{"compound": "tetragonal Al4Co2NbTa", "space_group": "P-4m2", "method": "PBEsol", "density of states N(E) averaged over approximately E_F ± 0.2 eV [states/eV per atom]": 0.566, "Voigt–Reuss–Hill shear modulus [GPa]": 58.73, "VRH-averaged elastic modulus E [GPa]": 154.0, "second-order elastic constant C11 [GPa]": 187.5, "second-order elastic constant C12 [GPa]": 134.9, "second-order elastic constant C13 [GPa]": 100.3}
{"compound": "orthorhombic CoBa4", "space_group": "Fdd2", "method": "PBEsol", "density of states N(E) averaged over approximately E_F ± 0.2 eV [states/eV per atom]": 1.037}